Simulation summary

PBEsol+U+SOC run on As2Co2Nd (I4/mmm, tetragonal) finished: magnetic moment = 1.01 μ_B/atom